Computed values

## Cl6CuK2Pd (P21)
r2SCAN+rVV10 results
volumetric mass density: 3.15 g/cm3
decomposition energy ΔEd (compound minus competing phases): 15 meV atom⁻¹
cohesive energy Ec: 3.22 eV per atom

## Cs3CuF5 (P4/mbm)
r2SCAN results
computed smallest direct gap: 2.00 eV

## Eu2O5Sc2 (Ima2)
r2SCAN results
ΔHf: -3.45 eV per atom

## F6InSc (P-31c)
PBE results
ΔHf: -3.21 eV per atom